formula; system; method; remark; Si 2p3/2 core ionization energy (relative to the vacuum level of the surface with no adsorbate, calibrated using one experimental peak) [eV]; silicon 2p3/2 core-electron binding energy shift (ΔCEBE) from the same level in the substrate [eV]
bare β-Si3N4(0001); "surface Si atom (bonded to 3 N, and to F of the adsorbate; 1.7 Å below the adsorbate-free surface's top heavy atom) beside reacted CF4 (split into CF2 (on N) and 2 × F (on Si)), coverage 0.67 per nm²"; PBEsol ΔSCF on r2SCAN+rVV10 geometries; "its lab check passed, but had no case like this; the surface is metastable, as it has a lower form; other products may be lower"; 107.22; 0.49